- SnPbLa₂O₆ in R3̄: r²SCAN ΔH_f -2.64 eV/atom
- MnSe₂ in P6₃/mmc: SCAN (remark: not the ground state; doubtful: it includes the strain energy of another functional's geometry) ΔH_f -0.49 eV/atom [measured: MnSe2 (Pa-3): formation enthalpy -180.5 kJ/mol (298 K)]
- AlIn₃As₂Sb₂ in Cmm2: HSE06 ΔH_f -0.30 eV/atom
- ordered Ge₀.₅Si₂.₅C in R3m: optPBE-vdW ΔH_f 0.33 eV/atom
- Bi₂Pb₃Se₆ in R3̄m: r2SCAN+rVV10 ΔH_f -0.56 eV/atom
- Al₄NP₃ in Amm2: PET-OMAD-S (machine-learned potential) ΔH_f -0.59 eV/atom
- InCuNi₂ in P4/mmm: SCAN ΔH_f -0.04 eV/atom
- Cd₄ZnSSe₄ in Imm2: r²SCAN ΔH_f -0.78 eV/atom
- Tl₂CuAgSe₄ in I4̄2m: PBEsol ΔH_f -0.18 eV/atom
- GaZr₂Sb₃ in P4̄m2: AM05 (remark: doubtful: it includes the strain energy of another functional's geometry) ΔH_f -0.64 eV/atom
- H₃OCl in R3m: RPA@r2SCAN ΔH_f -0.87 eV/atom
- NbAlO₄ in F4̄3m: PBEsol ΔH_f -2.78 eV/atom